Simulation summary

| Crystal | System | Functional | Remark | Chemical shift of the O K absorption edge onset vs. the same atom with the defect absent [eV] | O K-edge XANES centroid shift (same atom, with defect minus without) [eV] |
|---|---|---|---|---|---|
| non-crystalline InGaZnO4 formed by cooling at 3 kelvin per picosecond | O atom (neighbours Zn at 1.84 Å (which has 4 O), Ga at 1.88 Å (5 O), In at 2.14 Å (6 O); 2.32 Å from the defect) at an O vacancy (charge 0; the missing O was bonded to 1 In, 1 Ga and 2 Zn; nearest metals Ga at 1.6 Å, Zn at 1.9 Å, Zn at 2.5 Å, In at 2.5 Å and Ga at 3.5 Å) | LAK with a full core hole on r2SCAN geometries | such values missed their lab check; a learned potential made the glass | -0.80 | -0.40 |